{"formula": "CsPrSiTe4", "sg": "P21/m", "xc": "r2SCAN+rVV10", "electron effective mass [m_e]": 0.60}
{"formula": "C₁₀H₈N₁₂O₂Zn₂", "sg": "C2/c", "xc": "r2SCAN+rVV10", "avg. Bader vol. (Zn) [Å³]": 11.0, "avg. Bader vol. (C) [Å³]": 8.6, "avg. Bader vol. (O) [Å³]": 15.0, "avg. Bader vol. (N) [Å³]": 13.5, "avg. Bader vol. (H) [Å³]": 4.8}
{"formula": "Ta₂PtAl₃", "sg": "P6₃/mmc", "xc": "r²SCAN", "N(EF) including spin-orbit coupling [per eV per atom]": 0.29, "atomization energy per atom with SOC [eV per atom]": 5.85}
{"formula": "RbMn(CO₃)₂", "sg": "P1̄", "xc": "r2SCAN+U", "4p orbital population per Rb atom (occupied states)": 6.0, "centroid of the occupied Rb 4p PDOS (E_VBM = 0) [eV]": -8.98, "3d orbital population per Mn atom (occupied states)": 4.9, "centroid of the occupied Mn 3d PDOS (E_VBM = 0) [eV]": -3.49, "2p orbital population per C atom (occupied states)": 1.4, "centroid of the occupied C 2p PDOS (E_VBM = 0) [eV]": -6.48}